Computed values

According to LDA, SbAs2P9 (P1) has a DOS within ~0.4 eV of E_F of 0.229 states/eV per atom.